Compound  System  Method  Remark  Quadrupole coupling C_Q of ¹⁷O [MHz]
amorphous InGaZnO4 (cooled at 270 K/ps)  O atom (bonded to 3 In and 1 Ga at 1.89 to 2.38 Å), defect-free, quenched sample 6  r2SCAN with semicore states  such values missed their lab check; a learned potential made the glass  -2.46